DFT results

We ran DFT-PBEsol on NbMoSi (space group P-62m) (remark: without LO-TO splitting) and found that its highest zone-center phonon frequency is 466 cm-1. We ran MACE-MPA-0 (machine-learned potential) on MnZrS3 (space group P21/m) (remark: without LO-TO splitting) and found that its highest zone-center phonon frequency is 327 cm-1. When Au4Cu4Ge (space group I4/mmm) is calculated with PET-MAD-S 1.6 (machine-learned potential) (remark: without LO-TO splitting), the highest zone-center phonon frequency is 184 cm-1. We ran SevenNet-0 (machine-learned potential) on Hf₂Zr₃Rh₃ intermetallic (space group Immm) (remark: doubtful: it relaxed to a cell whose proportions differ from the given one's by over 8%; without LO-TO splitting) and found that its highest zone-center phonon frequency is 167 cm-1. We ran DFT-PBEsol on titanium niobium carbide (Ti₂Nb₂C₃) (space group C2/m) (remark: without LO-TO splitting) and found that its highest zone-center phonon frequency is 695 cm-1. We ran DFT-PBEsol on Ge₂SnTe₄ (space group C2/m) (remark: without LO-TO splitting) and found that its highest zone-center phonon frequency is 196 cm-1. We ran DFT-PBEsol on lithium barium gallium phosphide (LiBaGaP₂) (space group C2/m) (remark: without LO-TO splitting) and found that its highest zone-center phonon frequency is 470 cm-1. We ran PET-OMat-S (machine-learned potential) on lead tin sulfide (Pb₅Sn₂S₇) (space group P1̄) (remark: without LO-TO splitting) and found that its highest zone-center phonon frequency is 211 cm-1. When Ba₄MgIn intermetallic (space group P4/mmm) is calculated with DFT-PBEsol (remark: without LO-TO splitting), the highest zone-center phonon frequency is 164 cm-1. When iron bismuth hafnium oxide (FeBi₂HfO₆) (space group P2₁/c) is calculated with PET-OMat-S (machine-learned potential) (remark: without LO-TO splitting), the highest zone-center phonon frequency is 623 cm-1. When CaRh₂Al₂ intermetallic (space group P4/nmm) is calculated with PET-MAD-S 1.6 (machine-learned potential) (remark: without LO-TO splitting), the highest zone-center phonon frequency is 343 cm-1. We ran MACE-MPA-0 (machine-learned potential) on gold indium silicide (Au₄InSi) (space group P1̄) (remark: without LO-TO splitting) and found that its highest zone-center phonon frequency is 294 cm-1. When Ga5P3As2 (space group Cm) is calculated with DFT-PBEsol (remark: without LO-TO splitting), the highest zone-center phonon frequency is 367 cm-1. We ran PET-OMAD-S (machine-learned potential) on Y₃Pd₃Ag₂ intermetallic (space group P6₃/mcm) (remark: without LO-TO splitting) and found that its highest zone-center phonon frequency is 179 cm-1. We ran DFT-PBEsol on La₃Pt₂In₃ intermetallic (space group P6̄2m) (remark: without LO-TO splitting) and found that its highest zone-center phonon frequency is 152 cm-1. When ZrPtZnIn (space group F-43m) is calculated with SevenNet-l3i5 (machine-learned potential) (remark: without LO-TO splitting), the highest zone-center phonon frequency is 139 cm-1.